Computed values

1. antipolar Pbca phase of HfO2 with Er substituted on 6.25% of the cation sites and 1.56% of the O sites vacant for charge compensation, on a (111) polar-phase template at +2% epitaxial strain, in its own energetically favored orientation, one Hf30Er2O63 quasirandom configuration: r²SCAN+rVV10 cell volume per cation 34.13 Å³, σin-plane, mean (+ tensile, − compressive) 7.5 GPa
2. Ta5N6 [P63/mcm, No. 193], interstitial Na atom (Na_i): RPBE on r²SCAN geometries (remark: not checked against measurements) solution energy of Na relative to bulk Na 0.90 eV